Calculated properties

- Ru4RhPt (space group C2/m): r²SCAN shortest Ru–Ru bond length 2.62 angstrom, NN Ru–Rh separation 2.64 angstrom, NN Ru–Pt separation 2.67 angstrom
- TiMo2B2 (space group P4/mbm): r²SCAN shortest B–B bond length 1.86 angstrom, NN Mo–B separation 2.36 angstrom, NN Ti–B separation 2.42 angstrom
- Dy3NiGaSe7 (space group P6_3): r²SCAN NN Ga–Se separation 2.38 angstrom, NN Ni–Se separation 2.54 angstrom, NN Dy–Se separation 2.86 angstrom
- Mg4RuIrSn2 (space group P-6m2): r²SCAN NN Ir–Sn separation 2.62 angstrom, NN Ru–Sn separation 2.62 angstrom, NN Mg–Ir separation 2.81 angstrom, NN Mg–Ru separation 2.81 angstrom
- Rb3Sc3PaS8 (space group R-3m): r2SCAN+rVV10 NN Sc–S separation 2.61 angstrom, NN Pa–S separation 2.72 angstrom, NN Rb–S separation 3.30 angstrom
- Y3Cu4Au2 (space group C2/m): r²SCAN shortest Cu–Cu bond length 2.39 angstrom, NN Cu–Au separation 2.56 angstrom, NN Y–Cu separation 2.97 angstrom
- HfCu2Ga2 (space group P4/nmm): r²SCAN NN Cu–Ga separation 2.26 angstrom, NN Hf–Ga separation 2.93 angstrom
- LiTaO2 (space group P6_3/mmc): r²SCAN NN Li–O separation 2.11 angstrom, NN Ta–O separation 2.14 angstrom
- SrIr2Ge2 (space group I4/mmm): r²SCAN NN Ir–Ge separation 2.46 angstrom, NN Sr–Ge separation 3.29 angstrom
- SiI2Br (space group C2/m): r2SCAN+rVV10 NN Si–Br separation 2.21 angstrom, NN Si–I separation 2.44 angstrom
- MnRh3 (space group Pm-3m): r²SCAN NN Mn–Rh separation 2.69 angstrom
- K4AgU3S8 (space group R-3m): r2SCAN+rVV10 NN U–S separation 2.74 angstrom, NN Ag–S separation 2.85 angstrom, NN K–S separation 3.11 angstrom
- K3OCl (space group Pnma): r2SCAN+rVV10 NN K–O separation 2.59 angstrom, NN K–Cl separation 3.15 angstrom
- CeHo5N6 (space group C2/m): r²SCAN NN Ce–N separation 2.43 angstrom, NN Ho–N separation 2.43 angstrom
- Na3PaHf2S6 (space group C2/m): r²SCAN NN Hf–S separation 2.60 angstrom, NN Pa–S separation 2.73 angstrom, NN Na–S separation 2.77 angstrom
- C8H20N4P2S2 (space group P2_1/c): r2SCAN+rVV10 NN H–N separation 1.02 angstrom, NN C–H separation 1.09 angstrom, NN C–N separation 1.30 angstrom, NN P–N separation 1.69 angstrom, NN P–S separation 1.95 angstrom
- Na5InCl8 (space group Cmmm): r2SCAN+rVV10 NN In–Cl separation 2.52 angstrom, NN Na–Cl separation 2.72 angstrom
- Ba2Au12Al7 (space group P-6): r²SCAN NN Au–Al separation 2.57 angstrom, NN Ba–Au separation 3.34 angstrom
- Tl4CeBi3S8 (space group R-3m): r2SCAN+rVV10 NN Bi–S separation 2.84 angstrom, NN Ce–S separation 2.84 angstrom, NN Tl–S separation 3.19 angstrom
- La2RhAgZn4 (space group Amm2): r²SCAN shortest Zn–Zn bond length 2.64 angstrom, NN La–Rh separation 2.67 angstrom, NN Rh–Zn separation 2.67 angstrom, NN Ag–Zn separation 2.70 angstrom, NN La–Ag separation 2.90 angstrom
- Nb2Rh5Si (space group Pbam): r²SCAN NN Rh–Si separation 2.47 angstrom, NN Nb–Rh separation 2.64 angstrom
- BaZn2In2 (space group P4/nmm): r²SCAN NN Zn–In separation 2.74 angstrom, NN Ba–In separation 3.60 angstrom
- La2AlSb4 (space group P-4m2): r2SCAN+rVV10 NN Al–Sb separation 2.71 angstrom, shortest Sb–Sb bond length 3.10 angstrom, NN La–Sb separation 3.33 angstrom
- ZrNi4 (space group Imma): r²SCAN shortest Ni–Ni bond length 2.33 angstrom, NN Zr–Ni separation 2.63 angstrom